Task: estimate the SOGGA11 result for Au2Cs3KP2 (space group Pm) (remark: doubtful: it includes the strain energy of another functional's geometry).
Answer: enthalpy of formation -0.12 eV atom⁻¹

Task: estimate the PET-MAD-S 1.6 (machine-learned potential) result for Se5Te3Y4 (space group Fmm2).
Answer: K0 71 GPa

Q: What does HSE06 hybrid DFT give for Al2Cd3Te6 (space group R3)?
A: The calculated direct band gap is 2.132 eV.

Q: What does r2SCAN meta-GGA give for MoNi2Ti3 (space group P4/mmm)?
A: The volume per atom is 14.2 Å^3/atom.

Task: estimate the r2SCAN+D3(BJ)-ATM result for AgAs2AuCs4 (space group C2/m).
Answer: enthalpy of formation -0.56 eV atom⁻¹

Task: estimate the GGA-PBEsol result for Mg2S2SeTeZn2 (space group Pm).
Answer: orientationally averaged effective hole mass (harmonic average) 0.385 m_e, Voigt–Reuss–Hill shear modulus 18.99 GPa, polycrystalline Young's modulus (Hill) 51.16 GPa, frequency of the highest optical mode at Γ in the computed cell 350.9 1/cm, E_mix (ref. Zn4S2SeTe and Mg4S2SeTe, both Pm) -3.102 meV/atom and Poisson's ratio (Hill) 0.347

Task: estimate the r2SCAN meta-GGA result for PSc2Se (space group P4/mmm) (on the lattice of Sc2AsSe).
Answer: basal-plane ρλ 15.34 10⁻¹⁶ Ω m² and ρλ along the c-axis 15.67 10⁻¹⁶ Ω m²

Task: estimate the r2SCAN meta-GGA result for V3Zn (space group Pm-3n) (on the lattice of V3Au).
Answer: near-Fermi-level density of states (DOS, window half-width ≈ 0.2 eV) 0.844 states/eV per atom, spin polarisation of the electronic states near the Fermi level 4.40 % and highest spin magnetic moment among all atomic sites 0.673 Bohr magnetons